Formula, Functional, Result
cubic strontium titanate (100)/kesterite CZTS(100) stack, r2SCAN+rVV10, minimum atom–atom distance between film and substrate 1.92 Å
tantalum nitride (10-10) [P-62m]/cubic aluminum arsenide (110) stack, r2SCAN+rVV10, minimum atom–atom distance between film and substrate 2.01 Å; interface dipole Δ 0.27 eV
monoclinic zirconium tritelluride (10-1)/rhombohedral BiAlO₃(11-20) stack, r2SCAN+rVV10, minimum atom–atom distance between film and substrate 1.98 Å